Q: What does GGA-PBEsol give for LaNiZnSi (Cmmm)?
A: The electronic density of states near the Fermi level (within about 0.2 eV) is 0.777 states/eV per atom.

Q: What does GGA-PBEsol give for a (110) slab of Heusler FeCo₂In (film thickness 6.2 Å)?
A: The net magnetic moment μ is 1.33 μB per atom.